Calculated properties

Calculations on H abstraction from H2O* by Me-amd* yielding OH* and HMe-amd* on the (10-15) surface of ruthenium (HMe-amd: N,N'-dimethylacetamidine, Me-amd: N,N'-dimethylacetamidinate) with harmonic transition-state theory on RPBE//rev-vdW-DF2 (remark: no saddle, as the path falls straight to the products) yield a base-10 logarithm of the per-site forward rate constant in s⁻¹ at 200 °C and unit coverages of 6.8, a base-10 logarithm of the per-site forward rate constant in s⁻¹ at 300 °C and unit coverages of 7.5, a base-10 logarithm of the per-site forward rate constant in s⁻¹ at 400 °C and unit coverages of 8.1 and a log10 of the reverse reaction rate per site in s⁻¹ at unit coverages and 300 °C of 8.8.